Calculated properties

Formula	Space group	Functional	Mean distance from Ir to its 12 nearest neighbours [Å]	Mean distance from Ni to its 12 nearest neighbours [Å]
Ir₇NiTa₄	C2/m	r2SCAN	2.765	2.727